Calculated properties

We ran r2SCAN on r2SCAN+rVV10 geometries on an isolated slab with 6 metal-atom layers built from bulk P21/c Hf$_{0.5}$Zr$_{0.5}$O$_{2}$ in the ($\bar{1}$11) orientation (Hf and Zr alternating by plane, bare surfaces, substitutional Sc on Hf (2) and O vacancies (1) per 44 Å² cell, dopants in the middle of the film) (remark: not checked against measurements) and found that its solution energy of Sc taking up bixbyite Sc$_{2}$O$_{3}$ and giving off monoclinic HfO$_{2}$ is 0.731 eV per Sc and its unsigned change in vacuum-level step relative to the undoped film is 0.17 eV. We ran LAK on r2SCAN geometries on an O atom (bonded to 3 Ga; 3.22 Å from the defect) at an O vacancy (charge +2; the missing O was bonded to 4 Ga; nearest metals Ga at 2.1 Å, Ga at 2.2 Å, Ga at 2.3 Å, Ga at 2.5 Å and Ga at 3.4 Å) in amorphous Ga2O3 (remark: such values missed their lab check; a learned potential made the glass) and found that its C_Q(¹⁷O) is 5.08 MHz. We ran ωB97M-V/SMD//B3LYP-D4 on the aqueous reaction TiF$_{3}$-NHTi(OH)$_{3}$ + F⁻ (Ti–N cleavage, cluster model of an oxidized Ti nitride surface) (microsolvated by 3 extra waters, 1 mol/L etchant, metal binds the entering ligand first) (remark: this method missed its lab check; the metal has fewer neighbors than in many solids, so may react far more easily than its film; the metal may hold too few waters; ωB97M-V's barriers on metals are below measured ones; forms with a further bridge, which can be much lower, were left out) and found that its Gibbs free energy barrier at 25 °C (largest rise from the reactants or any preceding minimum) is 34.4 kJ mol⁻¹ and its log10 of the Eyring rate constant per bond (s⁻¹) at 25 °C and 1 M etchant is 6.8. We ran RPBE on RuAl (CsCl-type) Σ9[1$\bar{1}$0](221) STGB with Ni on Ru sites (solute coverage of 1.25 nm⁻²) (remark: not checked against measurements; the solute's site lies off the boundary plane) and found that its segregation energy from the same sort of site in bulk RuAl (negative if bound) at the most stable site is -0.01 eV. When S at the Σ9 symmetric tilt boundary with GB plane (114) and tilt axis [1$\bar{1}$0] in bcc W (most stable solute configuration, Γ = 1/0.85 atoms/nm²) is calculated with r2SCAN meta-GGA, the distance between the sulfur solute and its closest tungsten neighbor is 2.34 Å, the Bader charge on the S solute atom is -1.21 e and the Voronoi cell volume of the S solute is 14.4 Å³. When P on Si's site with added H near the interface of SiO2 on Si(001) (model 3) (0.3 Å into the Si from interface 1) is calculated with r2SCAN meta-GGA (remark: one site in one model; not checked against measurements), the detachment energy of hydrogen as a free atom, with the charge state staying at +1 is 2.26 eV. We ran r2SCAN+rVV10 on the ligand transfer F* + TiCl4 → Cl* + TiFCl3, which hands Cl to a top Hf atom (originally bonded to 6 F; already with 2 Cl in place of as many F) on HfF4(100) (1.52 nm² cell) (remark: not checked against measurements) and found that its adsorption energy of the unreacted molecule (negative = exothermic) is -0.99 eV. When the recoil ejection of AlCl from the surface of initially bare α-Al2O3(0001), then modified (O replaced by 2 Cl: 5.1 per nm²) (kick along the outward normal to the group fragment of 1 Al and 1 Cl as a whole with ligands that it shared with its neighbours, which has 2 Al-O, 2 Al-Cl and 1 Cl-Al bonds to the surface and whose Al lies 4.32 Å below the highest atom, 1.37 nm² cell at 0 K, one trajectory after a recoil of 9.972 eV, the departing fragment being the kicked atoms with any ligands that hung on them, less any that have broken away) is calculated with r2SCAN molecular dynamics (remark: may be off, as the trajectory didn't conserve energy well), the backward pull on the departing fragment at 9.49 fs is 5.21 eV/Å, the backward pull on the departing fragment at 21.61 fs is 4.86 eV/Å, the backward pull on the departing fragment at 35.12 fs is 3.76 eV/Å, the backward pull on the departing fragment at 53.47 fs is 3.41 eV/Å, the backward pull on the departing fragment at 87.62 fs is -0.43 eV/Å and the backward pull on the departing fragment at 124.42 fs is 0.22 eV/Å. We ran r2SCAN ΔSCF on r2SCAN+rVV10 geometries on a C atom (bonded to 3 H and C, and to Hf of the surface; one of 2 alike) of intact adsorbed ZnEt2 on bare (001) surface of monoclinic HfO$_{2}$ (at a coverage of 0.95/nm²) (remark: its lab check passed, but had no case like this; the surface is metastable, as it has a lower form) and found that its E$_{B}$(C 1s) (adsorbate-free surface E$_{vac}$ = 0, calibrated to one experimental line) is 290.59 eV. When Ti(NMe2)4 adsorbed on bare β-Si3N4(0001) (coverage 0.67 per nm², reacted: split into TiC6H18N3 (on N and Si) and C2H6N (on Si), 1 Ti-N bond opened) is calculated with RPBE-D3//r2SCAN+rVV10 (remark: not checked against measurements; the surface is metastable, as it has a lower form; other products may be lower), the E$_{ads}$ for reactive adsorption from the gas phase (negative if exothermic) is -6.00 eV. We ran rev-vdW-DF2 on the SiH$_{4}$* → SiH$_{3}$* + H* step on an Ru(0001) slab with 3.1 Me-amd per nm² already adsorbed (1.59 nm² cell, Me-amd: N,N'-dimethylacetamidinate) (remark: not checked against measurements; an adsorbed state may be short-lived; it may split as it lands) and found that its surface reaction energy ΔE, each adsorbate in its own cell is -0.69 eV. When the reaction P(SiH3)3(g) + Cl* → P(SiH3)2* + SiH3Cl(g) (exchange with a surface group; the two bonds swap partners) at a surface Ge atom on Cl-covered Ge(001)-2×1 (2.56 nm² cell) is calculated with RPBE//r2SCAN+rVV10 (remark: not checked against measurements), the E$_{a}$ from the adsorbed state is 1.64 eV, the energy of the transition state above the separated reactants is 2.40 eV and the reverse barrier height with respect to the products in their adsorbed state is 0.64 eV. When the Fe$_{\mathrm{Mo}}$ defect in hexagonal molybdenum phosphide (space group P$\bar{6}$m2, hexagonal) (chemical-potential range limited by precipitation of the pure elements or by vacancies forming spontaneously, without other compounds as competing phases) is calculated with r2SCAN meta-GGA (remark: not checked against measurements), the heat of solution of bulk iron at the Mo-rich limit is 1.41 eV and the heat of solution of bulk iron at the P-rich limit is 0.00 eV. We ran rev-vdW-DF2//r2SCAN+rVV10 on the reaction Br(g) → Br(surface) on initially bare Al(100), after adsorbing 6.3 Br per nm² (1.27 nm² cell) (remark: r2SCAN+rVV10 missed its lab check; a rebuilt layer, which a real surface needn't reach) and found that its integral reaction energy at this coverage, averaged from zero coverage is -3.14 eV. We ran r2SCAN+rVV10 on the band of the antisymmetric C-H stretch of CH3 bonded to Si (6 modes per cell) at the reacting site after the step SiMe3(NMe2) → SiMe3* + NMe2* on (2×1)-O on Mo(110), 0.5 ML, threefold hollow adsorption (1.1 nm² per periodic cell) (remark: not checked against measurements; the product may have lower forms) and found that its absolute IR intensity A per cell (E-field perpendicular to the surface) is 17 km/mol. We ran HSE06 + one-dimensional multiphonon theory on the Re$_{\mathrm{W}}$ defect in 2H-tungsten diselenide (total magnetization (μB): 0 for q = +1, 1 for q = 0) (remark: the carrier changes its orbital on the way; from an extrapolated curve; near or past the s-wave limit, so it only shows fast capture; such values missed their lab check badly, and real capture can be far faster) and found that its electron capture cross section by direct multiphonon emission at 300 K for the defect in charge state +1 is 1.2e-13 cm², its electron capture cross section by direct multiphonon emission at 150 K for the defect in charge state +1 is 1e-13 cm², its electron capture cross section by direct multiphonon emission at 450 K for the defect in charge state +1 is 1e-13 cm², its direct multiphonon rate coefficient for electron capture at T = 300 K into the defect with initial charge q = +1 is 2.1e-06 cm³/s and its thermal activation energy of σ$_{n}$ near 300 K, electron capture at q = +1 is 0.00 eV.